GGA-PBEsol predicts that a Cd<sub>3</sub>Mg<sub>2</sub>Se<sub>2</sub>Te<sub>3</sub>(010) slab in Imm2 (6.7 Å film) has a CBM depth below vacuum of 4.0 eV.
HSE gives neutral interstitial oxygen in IrMgP in P31m (27-atom cell) a density of states within about 0.4 eV of the Fermi energy of 0.170 states/eV per atom.
r²SCAN gives Cu2ZnGeTe3Se in Cm a heat of formation of -0.3 eV atom⁻¹.
r²SCAN+rVV10 predicts that a 2D form of CdPb<sub>3</sub>SSe<sub>3</sub> in Imm2 (1 layer) (remark: doubtful) has an ionization energy of 4.7 eV.
r²SCAN predicts that a CrFrSe<sub>2</sub>(11-20) slab in R-3m (3.9 Å film) has a largest atomic spin magnetic moment of 3.120 Bohr magnetons.
HSE gives a (100)-oriented slab of B<sub>2</sub>La<sub>3</sub>N<sub>4</sub> (about 7 Å thick, with Y for the outermost La) a density of states within about 0.2 eV of the Fermi energy of 0.254 states/eV per atom.
GGA-PBEsol gives a (11-20)-oriented slab of CaLa<sub>2</sub>P (about 8 Å thick (on the ordered crystal's own axes), with Mg for the outermost Ca) a computed bandgap of 0.0 eV.
GGA-PBEsol predicts that a (001) film of CoNi2 (about 10 Å thick) has a magnetic moment of 1.1 μ_B/atom.
rev-vdW-DF2 predicts that a 2D form of InO<sub>3</sub>Sb in R-3 (3 layers) has a cleavage energy E<sub>cl</sub> of 0.2 J/m2.
r²SCAN+D3(BJ)-ATM predicts that an O<sub>6</sub>TiZr<sub>2</sub>(100) slab in P4<sub>2</sub>/mnm (7.1 Å film) has an ionization energy of 7.8 eV.
r²SCAN gives a phosphorus-on-nitrogen substitution in a sheet of AtHfN (1 in 8) (remark: doubtful) a CBM depth below vacuum of 3.9 eV.
r²SCAN+D3(BJ) predicts that Pt8Te3Se5 in Cm has a volume of 21 A^3/atom.
HISS predicts that an Ag<sub>2</sub>CaGaS<sub>4</sub>(100) slab in I-42m (13.6 Å film) has a density of states within about 0.2 eV of the Fermi energy of 0.282 states/eV per atom.
r²SCAN+D3(BJ) gives a sheet of HfTe in P4/nmm (1 layer) a cleavage energy E<sub>cl</sub> of 0.6 J/m2.
DFT-LDA predicts that AuLiS<sub>2</sub> in C2/m has a volume of 18 A^3/atom.
HSE gives a nickel-on-gold substitution (4-fold site) in Au<sub>3</sub>BaGe in C2/m (1 in 18) a substitutional energy of 0.5 eV.